Simulation summary

Al2CuAgS4 [No. 121], at 20 GPa by r²SCAN -> directionally averaged hole effective mass (harmonic mean) 0.614 m_0
Fe2Ta2LaSr3O12 [No. 1], spins alternating (001) planes by HSE -> net spin moment 0.00 Bohr magnetons per atom
CuPdSbSeS [No. 36] by SevenNet-0 (machine-learned potential) -> lowest Γ-point phonon frequency excluding acoustic modes (imaginary reported as negative) 41.23 1/cm
Cd2Pt2SeTe3 [No. 139] by PET-MAD-S 1.6 (machine-learned potential) (remark: without LO-TO splitting) -> highest Γ-point phonon frequency 188 1/cm
Zn2Li9 [No. 12] by MACE-MPA-0 (machine-learned potential) -> Voigt–Reuss–Hill shear modulus 8.56 GPa, Hill Young's modulus EH 22.81 GPa, ν_VRH 0.333, longitudinal sound speed in the polycrystalline material 4.510 km/s, polycrystalline transverse sound velocity 2.257 km/s, Debye temperature from elastic constants 291.1 K
IrRbCs2O6 [No. 225] by rev-vdW-DF2 -> enthalpy of formation -1.19 eV atom⁻¹
SbCl5 [No. 14], at 4 GPa by rVV10 -> lowest Γ-point phonon frequency excluding acoustic modes (imaginary reported as negative) 38.84 1/cm
Pt5S3Se6Te [No. 156] by rev-vdW-DF2 -> enthalpy of formation -0.38 eV atom⁻¹